orthorhombic BiScS$_{3}$ (Pnma) by HSE06+D3 → ΔH$_{f}$ -1.32 eV per atom
orthorhombic RhSn$_{10}$Ge$_{4}$SbO$_{32}$ (Fmmm) by r2SCAN meta-GGA → ΔH$_{f}$ -1.75 eV per atom
monoclinic Cs$_{2}$Cd$_{2}$O$_{3}$ (P2$_{1}$/c) by r2SCAN meta-GGA → ΔH$_{f}$ -1.23 eV per atom
rhombohedral Cr$_{3}$VO$_{6}$ (R-3) by r2SCAN+U → ΔH$_{f}$ -2.41 eV per atom
Ti2CN (R-3m) by DFT (PBEsol) → ΔH$_{f}$ -1.45 eV per atom
trigonal CsScPt$_{3}$ (P-3m1) by r2SCAN+rVV10 → ΔH$_{f}$ -0.68 eV per atom
KTa2Mo2Si8N16 (Amm2) by r2SCAN meta-GGA → ΔH$_{f}$ -1.15 eV per atom
trigonal Cs$_{2}$Hg (P-3m1) by r2SCAN+rVV10 → ΔH$_{f}$ -0.09 eV per atom
orthorhombic Li$_{2}$ZnSiS$_{4}$ (Pmn2$_{1}$) by r2SCAN+rVV10 → ΔH$_{f}$ -1.16 eV per atom
orthorhombic CaCoSi$_{2}$ (Cmcm) by r2SCAN meta-GGA → ΔH$_{f}$ -0.48 eV per atom
monoclinic GdTiNbO$_{6}$ (P2$_{1}$/c) by r2SCAN meta-GGA → ΔH$_{f}$ -3.38 eV per atom
tetragonal BaMn$_{2}$Co$_{4}$As$_{4}$ (I4/mmm) by r2SCAN meta-GGA → ΔH$_{f}$ -0.45 eV per atom
triclinic Ba$_{16}$Sr$_{7}$PtU$_{8}$O$_{48}$ (P-1) by HSE06 hybrid DFT → ΔH$_{f}$ -3.13 eV per atom
orthorhombic Li$_{3}$CuS$_{2}$ (Ibam) by HSE06 hybrid DFT → ΔH$_{f}$ -1.18 eV per atom
orthorhombic Sc$_{3}$B$_{2}$C$_{3}$ (Cmmm) by r2SCAN meta-GGA → ΔH$_{f}$ -0.53 eV per atom
hexagonal La$_{6}$PtGa$_{2}$ (P-62m) by r2SCAN meta-GGA → ΔH$_{f}$ -0.61 eV per atom
HoNi4Tl (F-43m) by r2SCAN meta-GGA → ΔH$_{f}$ -0.27 eV per atom
monoclinic CsAgTeSe$_{2}$ (C2/m) by r2SCAN+rVV10 → ΔH$_{f}$ -0.56 eV per atom
trigonal Ir$_{5}$Sn$_{4}$I$_{2}$ (P-3m1) by r2SCAN meta-GGA → ΔH$_{f}$ -0.11 eV per atom
monoclinic Ni$_{7}$CuGe$_{4}$ (Pm) by r2SCAN meta-GGA → ΔH$_{f}$ -0.21 eV per atom
tetragonal HgAl$_{2}$SnS$_{6}$ (P-4) by r2SCAN+rVV10 → ΔH$_{f}$ -0.78 eV per atom
orthorhombic Ba$_{6}$Ga$_{2}$TeO$_{12}$ (Fmmm) by r2SCAN+rVV10 → ΔH$_{f}$ -2.61 eV per atom
Sr2TiGeO6 (P4/mmm) by r2SCAN+rVV10 → ΔH$_{f}$ -3.04 eV per atom
rhombohedral CaSnS$_{2}$ (R-3m) by r2SCAN+rVV10 → ΔH$_{f}$ -1.41 eV per atom